Computed values

r²SCAN run on AlNiBaSi2 (P-6m2) finished: magnetic moment = 0.00 Bohr magnetons per atom
r2SCAN+rVV10 run on VSnO3F (C2/c) finished: average volume per atom = 11.9 Å³/atom
r²SCAN run on MgIr2Zn5 (I4mm) finished: magnetic moment = 0.00 Bohr magnetons per atom
r²SCAN run on GaAuSiF6 (P-421m) finished: average volume per atom = 16.1 Å³/atom
r2SCAN+U run on V2ZrO5 (Pnma) finished: average volume per atom = 10.3 Å³/atom
r²SCAN run on ZnRh2Ni2 (I4/mmm) finished: ρ = 10.31 g/cm3, decomposition energy ΔE_d (compound minus competing phases) = 98 meV atom⁻¹, cohesion energy = 4.41 eV per atom, Fermi-level density of states = 1.29 per eV per atom
r2SCAN+DMFT at 600 K, paramagnetic run on HfNi2PbO6 (R3), double counting: following, bands: r2scan, kelvin: 600 finished: DMFT band gap in the paramagnetic phase = 1.9 eV, maximum persistent local magnetic moment along one axis in the paramagnetic state (DMFT) = 1.88 Bohr magnetons, largest single-axis instantaneous local moment from dynamical mean-field theory = 1.91 Bohr magnetons
r2SCAN+U run on CuBa2SbO6 (Fm-3m) finished: net magnetisation per magnetic atom with non-collinear spins allowed = 0.00 Bohr magnetons